Simulation summary

formula	symmetry	case	method	result
AgZn2AlS4	I-42m	Ni on Zn's site	r2SCAN with HSE06 band edges	emission width at 300 K (hole capture at charge -1) 0.28 eV
Ag2SiSe3	P21/c, No. 14	H interstitial, under the most favorable growth conditions for the defect	r2SCAN with HSE06 band edges	formation energy with Fermi level in mid gap 1.40 eV